Calculated properties

crystal & symmetry & case & method & lattice strain Δd/d_0 of the (0001) planes [%] \\
\hline
delafossite copper aluminum oxide & R-3m, No. 166 & +1.2% biaxial strain in the (0001) plane & DFT (PBE) & -0.377 \\